Computed values

With SOGGA, we obtain for a neutral Hf vacancy (site 6 of 6) in Hf6Ta2C5N3 [Pm] (32-atom cell) a mean density of states in a window of roughly ±0.4 eV centred on E$_F$ of 0.244 states/eV per atom.
Calculations on TaMoS$_3$Se [R3m] with r2SCAN+D3(BJ) (remark: doubtful: the cells may differ in a second way, such as a distortion that only some of them made, so their differences needn't come from the stated change) yield a mean density of states in a window of roughly ±0.4 eV centred on E$_F$ of 0.359 states/eV per atom.
With HSE06, we obtain for the (1 0 0) surface of SrNbNO$_2$ [I4cm] (d$_{slab}$ = 5.5 Å) an E$_{vac}$ − E$_{CBM}$ of 1.40 eV.
Calculations on BaSrNb4O12 [P2/m] with r²SCAN yield an effective mass of electrons of 0.87 mₑ.